Relaxed structures from a DFT study of Ag on Y's site in YAl3N4 (Cm)

They can include metastable forms and reference structures, such as a clean host or a free molecule. Learned potentials proposed many of the starting structures, and made any amorphous part.

A periodic cell (AgAl27N36Y8, charge -2), relaxed in DD-RSH-CAM:
72
Lattice="0 -9.8123 0 9.1326 0 5.0285 -8.6343 -4.9061 5.0669" pbc="T T T"
N 0.132 -4.906 1.265
N 0.171 -8.179 1.393
N 0.172 -1.63 1.392
Al 1.82 -4.905 2.043
Al 1.842 -8.226 2.071
Al 1.843 -1.583 2.07
Al -1.302 -8.215 2.424
Al -1.304 -4.906 2.426
Al -1.301 -1.596 2.423
N 4.711 -8.159 3.435
N -1.213 -6.54 3.43
N 4.71 -4.907 3.435
N -1.21 -3.269 3.43
N 4.711 -1.656 3.435
N -1.222 -9.812 3.484
N 1.287 -4.904 3.933
N 1.3 -11.438 3.987
N -4.628 -9.809 3.965
N 1.301 -8.183 3.987
N -4.632 -6.542 3.975
N -4.631 -3.264 3.975
Al -5.522 -11.448 4.472
Al 0.399 -9.811 4.479
Al -5.522 -8.173 4.473
Al 6.345 -8.196 4.45
Al 0.395 -6.547 4.452
Al -5.586 -4.905 4.506
Al 6.338 -4.904 4.454
Al 0.396 -3.262 4.452
Al 6.345 -1.613 4.451
Y 3.226 -8.178 5.04
Y -2.701 -6.545 5.036
Y 3.208 -4.906 5.038
Y -2.699 -3.271 5.036
Y 3.227 -1.633 5.041
Y -2.718 -9.813 5.065
N -2.566 -11.453 6.396
N 3.361 -9.812 6.382
N -2.565 -8.175 6.396
N 3.36 -6.544 6.368
N -2.554 -4.908 6.356
N 3.36 -3.267 6.369
N -5.811 -11.444 6.516
N 0.098 -9.812 6.53
N -5.811 -8.178 6.517
N 6.017 -8.174 6.513
N 0.097 -6.545 6.505
N 6.02 -4.904 6.505
N 0.097 -3.266 6.506
N 6.017 -1.633 6.511
N -5.741 -4.905 6.575
Al 5.064 -9.81 7.123
Al -0.863 -8.171 7.15
Al 5.053 -6.54 7.13
Al 5.053 -3.268 7.13
Al -0.864 -11.453 7.15
Al -0.861 -4.906 7.177
Al -4.045 -11.451 7.511
Al 1.886 -9.812 7.507
Al -4.044 -8.176 7.51
Al 1.878 -6.52 7.515
Al -3.987 -4.907 7.529
Al 1.877 -3.293 7.515
N 2.059 -4.906 8.412
N 2.019 -11.447 8.466
N 2.019 -8.178 8.467
N -1.565 -4.904 8.932
N -1.43 -11.445 9.012
N -1.43 -8.175 9.012
Ag 0.423 -4.905 9.979
Y 0.518 -11.555 10.082
Y 0.518 -8.069 10.081

A periodic cell (AgAl27N36Y8, charge -1, net moment 1 μB), relaxed in DD-RSH-CAM:
72
Lattice="0 -9.8123 0 9.1326 0 5.0285 -8.6343 -4.9061 5.0669" pbc="T T T"
N 0.139 -4.907 1.242
N 0.169 -8.287 1.402
N 0.171 -1.524 1.402
Al 1.827 -4.905 2.045
Al 1.88 -8.245 2.092
Al 1.88 -1.565 2.091
Al -1.339 -11.388 2.441
Al -1.341 -8.237 2.442
Al -1.309 -4.906 2.403
N 4.711 -8.167 3.436
N -1.189 -6.553 3.39
N 4.719 -4.907 3.426
N -1.188 -3.26 3.391
N 4.711 -1.646 3.435
N -1.24 -9.813 3.504
N 1.287 -4.904 3.924
N 1.308 -11.434 3.977
N -4.646 -9.809 3.973
N 1.308 -8.186 3.976
N -4.63 -6.54 3.974
N -4.629 -3.265 3.973
Al 6.34 -8.195 4.441
Al 0.407 -6.549 4.444
Al 6.346 -4.903 4.448
Al 0.408 -3.259 4.444
Al 6.341 -1.611 4.441
Al -5.531 -11.453 4.469
Al 0.396 -9.81 4.487
Al -5.531 -8.167 4.469
Al -5.577 -4.904 4.498
Y 3.229 -8.178 5.05
Y -2.684 -6.546 5.019
Y 3.212 -4.904 5.03
Y -2.684 -3.268 5.019
Y -8.613 -11.57 5.068
Y -2.738 -9.813 5.085
Y -8.613 -8.054 5.07
Y 3.231 -1.634 5.05
N -2.553 -4.907 6.341
N -2.57 -11.466 6.396
N 3.348 -9.812 6.392
N -2.57 -8.16 6.395
N 3.354 -6.537 6.373
N 3.355 -3.274 6.375
N -5.834 -11.457 6.52
N 0.094 -9.81 6.524
N -5.833 -8.165 6.52
N 6.016 -8.181 6.51
N 0.097 -6.543 6.491
N 6.022 -4.904 6.498
N 0.098 -3.266 6.492
N 6.016 -1.625 6.508
N -5.733 -4.905 6.569
Al -0.863 -11.455 7.141
Al 5.049 -9.81 7.132
Al -0.863 -8.167 7.141
Al 5.051 -6.537 7.127
Al -0.858 -4.905 7.15
Al 5.052 -3.271 7.127
Al -4.044 -11.458 7.512
Al 1.87 -9.812 7.511
Al -4.044 -8.168 7.512
Al 1.871 -6.516 7.507
Al -3.983 -4.907 7.516
Al 1.871 -3.297 7.507
N 2.024 -4.906 8.444
N 1.993 -11.452 8.477
N 1.993 -8.173 8.478
N -1.53 -4.902 8.925
N -1.409 -11.448 9.015
N -1.409 -8.17 9.015
Ag 0.405 -4.907 10.032

A periodic cell (AgAl27N36Y8, charge +1, net moment 1 μB), relaxed in DD-RSH-CAM with forces of up to 0.30 eV/Å left:
72
Lattice="0 -9.8123 0 9.1326 0 5.0285 -8.6343 -4.9061 5.0669" pbc="T T T"
Y 0.043 -6.84 0.155
Y 0.043 -2.965 0.152
N 0.135 -4.903 1.107
N 0.177 -10.52 1.526
N 0.177 -9.113 1.525
Al 1.793 -4.905 2.009
Al 2.007 -8.344 2.131
Al 2.003 -1.467 2.131
Al -1.309 -4.903 2.292
Al -1.435 -11.275 2.491
Al -1.435 -8.347 2.489
N -1.1 -6.612 3.212
N -1.101 -3.197 3.218
N 4.751 -4.905 3.408
N 4.665 -8.171 3.469
N 4.666 -1.639 3.469
N -1.359 -9.81 3.659
N 1.294 -11.401 3.924
N 1.297 -8.225 3.922
N 1.303 -4.907 3.874
N -4.574 -13.053 3.981
N -4.709 -9.811 4.023
N -4.571 -6.568 3.982
N 7.293 -6.579 4.019
N 7.293 -3.231 4.018
Al 0.448 -6.56 4.373
Al 0.449 -3.254 4.376
Al -5.561 -11.477 4.477
Al 0.349 -9.813 4.547
Al 6.295 -8.183 4.464
Al -5.559 -8.146 4.477
Al -5.454 -4.906 4.508
Al 6.408 -4.905 4.465
Al 6.294 -1.628 4.465
Y -2.587 -6.58 4.961
Y 3.233 -4.906 5.019
Y -2.591 -3.238 4.963
Y 3.187 -11.421 5.092
Y 3.188 -8.206 5.091
Y -2.851 -9.813 5.231
N -2.542 -4.91 6.252
N -2.561 -11.528 6.446
N -2.563 -8.101 6.445
N 0.106 -6.544 6.436
N 3.368 -6.547 6.369
N 0.109 -3.272 6.439
N 3.367 -3.267 6.37
N -5.935 -11.517 6.506
N 6.011 -11.408 6.525
N 3.285 -9.813 6.475
N 6.01 -8.215 6.526
N -5.935 -8.106 6.508
N 6.021 -4.905 6.488
N 0.088 -9.812 6.562
N -5.619 -4.906 6.556
Al 5.059 -6.541 7.132
Al -0.873 -4.907 7.07
Al 5.058 -3.269 7.132
Al -0.838 -11.476 7.183
Al 4.989 -9.811 7.187
Al -0.84 -8.151 7.182
Al -4.036 -8.135 7.55
Al 1.889 -6.521 7.492
Al -3.887 -4.906 7.526
Al 1.888 -3.291 7.494
Al -4.034 -11.487 7.55
Al 1.809 -9.812 7.608
N 2.167 -4.907 8.433
N 1.906 -11.495 8.559
N 1.908 -8.128 8.559
N -1.669 -4.905 8.885
Ag 0.343 -4.902 9.4

A periodic cell (AgAl27N36Y8, charge +1, net moment 3 μB), relaxed in DD-RSH-CAM with forces of up to 0.15 eV/Å left:
72
Lattice="0 -9.8123 0 9.1326 0 5.0285 -8.6343 -4.9061 5.0669" pbc="T T T"
Y 0.011 -3.164 0.017
N 0.135 -4.93 1.244
N 0.104 -8.249 1.368
N 0.133 -1.495 1.388
Al 1.842 -8.238 2.087
Al 1.826 -4.902 2.056
Al 1.874 -1.566 2.094
Al -1.326 -4.917 2.399
Al -1.376 -11.374 2.453
Al -1.378 -8.209 2.451
N -1.208 -6.542 3.409
N 4.726 -4.917 3.427
N -1.189 -3.252 3.369
N -1.254 -9.797 3.492
N 4.749 -8.178 3.454
N 4.715 -1.627 3.463
N 1.297 -4.906 3.925
N 1.306 -11.43 3.96
N -4.644 -9.816 3.989
N 1.301 -8.187 3.953
N -4.642 -6.541 3.976
N -4.612 -3.28 3.997
Al 0.404 -6.548 4.436
Al 0.413 -3.26 4.407
Al -5.452 -11.462 4.527
Al 0.384 -9.807 4.464
Al -5.535 -8.17 4.484
Al 6.348 -8.143 4.498
Al -5.554 -4.913 4.494
Al 6.353 -4.91 4.461
Al 6.32 -1.663 4.492
Y -8.529 -11.547 5.042
Y 3.228 -8.186 5.031
Y -2.697 -6.536 5.044
Y 3.225 -4.907 5.029
Y -2.648 -3.295 5.043
Y 3.217 -11.447 5.067
Y -2.726 -9.802 5.097
N -2.571 -11.476 6.394
N 3.324 -9.811 6.41
N -2.58 -8.15 6.408
N 3.342 -6.548 6.364
N -2.532 -4.915 6.422
N 3.339 -3.277 6.412
N -5.853 -11.468 6.502
N 0.081 -9.808 6.526
N -5.855 -8.156 6.528
N 5.995 -8.182 6.508
N 0.104 -6.553 6.494
N 6.004 -4.904 6.497
N 0.098 -3.275 6.486
N 5.994 -1.626 6.511
N -5.767 -4.898 6.557
Al -0.875 -11.454 7.142
Al 5.036 -9.808 7.149
Al 5.038 -6.536 7.131
Al -0.807 -4.924 7.118
Al -0.879 -8.162 7.15
Al 5.061 -3.278 7.151
Al 1.823 -3.356 7.445
Al -4.031 -11.466 7.52
Al 1.822 -9.741 7.463
Al -4.046 -8.166 7.523
Al 1.86 -6.556 7.482
Al -4.018 -4.902 7.521
N 2.066 -11.465 8.38
N 2.007 -4.929 8.42
N 1.976 -8.179 8.493
N -1.36 -11.448 9.034
N -1.412 -8.171 9.029
N -1.462 -4.909 8.971
Ag 0.557 -4.874 9.999

A periodic cell (AgAl27N36Y8, charge +1, net moment 3 μB), relaxed in DD-RSH-CAM:
72
Lattice="0 -9.8123 0 9.1326 0 5.0285 -8.6343 -4.9061 5.0669" pbc="T T T"
N 0.143 -4.906 1.27
N 0.152 -8.292 1.371
N 0.153 -1.517 1.37
Al 1.896 -8.233 2.085
Al 1.838 -4.902 2.058
Al 1.897 -1.577 2.084
Al -1.378 -11.386 2.445
Al -1.379 -8.239 2.444
Al -1.326 -4.907 2.404
N -1.193 -6.565 3.379
N 4.711 -4.908 3.429
N -1.191 -3.246 3.378
N -1.248 -9.812 3.486
N 4.73 -8.184 3.45
N 4.728 -1.629 3.451
N 1.305 -8.185 3.943
N 1.289 -4.904 3.928
N 1.305 -1.621 3.94
N -4.649 -9.81 3.972
N -4.624 -6.529 3.991
N -4.621 -3.28 3.995
Al 0.413 -6.55 4.415
Al 0.414 -3.258 4.414
Al -5.525 -11.453 4.484
Al 0.391 -9.81 4.471
Al -5.525 -8.17 4.479
Al 6.323 -8.135 4.483
Al -5.506 -4.904 4.544
Al 6.329 -4.903 4.457
Al 6.319 -1.673 4.485
Y 3.222 -8.176 5.05
Y -2.668 -6.54 5.038
Y 3.211 -4.905 5.037
Y -2.666 -3.278 5.042
Y -8.618 -11.523 5.069
Y -2.74 -9.811 5.082
Y -8.622 -8.101 5.067
Y 3.219 -1.642 5.053
N -2.572 -11.469 6.396
N 3.336 -9.815 6.38
N -2.572 -8.158 6.395
N 3.336 -6.531 6.404
N -2.525 -4.909 6.413
N 3.335 -3.284 6.407
N -5.842 -11.465 6.52
N 0.095 -9.812 6.522
N -5.837 -8.157 6.522
N 6.006 -8.18 6.499
N 0.11 -6.548 6.496
N -5.748 -4.905 6.55
N 6.012 -4.903 6.502
N 0.111 -3.262 6.498
N 6.006 -1.631 6.5
Al -0.871 -11.443 7.14
Al 5.028 -9.812 7.136
Al -0.87 -8.18 7.141
Al 5.048 -6.527 7.142
Al -0.801 -4.905 7.097
Al 5.046 -3.283 7.145
Al 1.843 -13.039 7.484
Al -4.038 -11.459 7.516
Al 1.864 -9.813 7.501
Al -4.039 -8.168 7.516
Al 1.845 -6.588 7.485
Al -4.006 -4.907 7.522
N 1.985 -11.445 8.491
N 1.987 -8.181 8.49
N 2.024 -4.907 8.456
N -1.409 -11.441 9.019
N -1.412 -8.177 9.019
N -1.461 -4.904 8.964
Ag 0.463 -4.905 9.99
